According to RPBE, Pb2SSe [R-3m] (+4.5% shear strain between [1-100] and [0001]) has a lowest zone-center optical phonon frequency (negative if imaginary) of 16.79 cm⁻¹.
At the PET-MAD-S 1.6 (machine-learned potential) level, Hf5C2N3 [R-3m] shows a lowest zone-center optical phonon frequency (negative if imaginary) of 72.33 cm⁻¹.
At the GGA-PBE level, matlockite PbFCl (+1.5% biaxial strain in the (001) plane) shows a lowest zone-center optical phonon frequency (negative if imaginary) of 33.45 cm⁻¹, a direction-averaged optical dielectric constant of 4.514, a long-wavelength refractive index n_∞ averaged over polarisation directions of 2.124 and a signed birefringence (n_ε − n_ω) of -0.101. When unstrained PbFCl (P4/nmm) is measured, the refractive index is 2.15 (single crystal, at 420 nm).
At the GGA-PBE level, KLiNb2O6 [R3] shows a lowest zone-center optical phonon frequency (negative if imaginary) of 101.6 cm⁻¹.
According to PET-OMat-S (machine-learned potential), Cr4TiVC4 [C2/m] has a lowest zone-center optical phonon frequency (negative if imaginary) of 121.4 cm⁻¹.
At the GFN1-xTB (tight binding) level, Si5Ge3 [P-43m] (-0.75% uniaxial strain along [110]) shows a lowest zone-center optical phonon frequency (negative if imaginary) of 79.22 cm⁻¹.
At the GGA-PBE level, LiSbS3 [R3c] shows a lowest zone-center optical phonon frequency (negative if imaginary) of 90.78 cm⁻¹.
According to GGA-PBE, TiIr2Al [P4/mmm] has a lowest zone-center optical phonon frequency (negative if imaginary) of 90.11 cm⁻¹.